formula  case  theory  remark  result
monoclinic zirconium dioxide  Ag_{Zr}, charge +2, spin 1/2, about C1 symmetry, nucleus: O with 1 Ag at 2.06 Å and 3 Zr at 2.19 to 2.38 Å, 2.72 Å from the atom with the most spin  DFT-HSE06  a lower, rearranged state exists  local p-channel spin population (PAW-sphere projection) 0.034 electrons
B20 CoSi(001) / 7 atomic planes of Ta-terminated rock-salt TaN(111) / B20 CoSi(001) junction  listed from the bottom up, matched at 5:12:5 surface cells, strained by up to 2.7%, each crystal's close-packed rows turned from the last one's by 7° then 7°  RPBE  the same calculation in r2SCAN missed its lab check; an idealized interface  work of adhesion at the bottom CoSi/TaN interface 3.73 J/m2